Calculated properties

Compound & System & Functional & Remark & ⁷¹Ga C_Q [MHz] & Quadrupolar asymmetry parameter η_Q \\
\hline
a-InGaZnO4 at a low density of 4.75 g/cm³ & Ga atom (bonded to 5 O; to 4 O without the defect; 3.38 Å from the defect) at interstitial H (charge -1; as H on metal; nearest metals In at 1.7 Å, Zn at 3.2 Å, Ga at 3.4 Å, Ga at 3.7 Å and Zn at 3.8 Å) & r2SCAN meta-GGA & such values missed their lab check; a learned potential made the glass; usually not the lowest form at this charge & 29.7 & 0.76 \\